{"formula": "ZrMnPd6", "sg": "P4/mmm", "case": "(112) surface", "xc": "r²SCAN", "surface energy [J/m²]": 1.66}
{"formula": "CuV8O20", "sg": "P2/m, monoclinic", "case": "(001) slab", "xc": "r²SCAN", "work function [eV]": 5.23}